First-principles data

Formula; Method; Hydrogenic donor ionization energy ED [meV]; Orbit radius of a donor electron in the hydrogenic model [angstrom]; Effective static dielectric constant seen by a point charge
Co2Si-type Sr2Ge; r2SCAN; 7.7; 37.0; 24.8